Computed values

1. (012) GaCuS2 surface in No. 29: r2SCAN γ_surf 0.59 J m⁻²
2. (110) Ti2K2O5 surface in No. 12: r2SCAN γ_surf 0.58 J m⁻²
3. (112) SnNi2Sc2Te surface in No. 115, NSP calculation: r2SCAN+rVV10 γ_surf 1.65 J m⁻²
4. (01-13) SnTe2 surface in No. 164: r2SCAN+rVV10 γ_surf 0.28 J m⁻²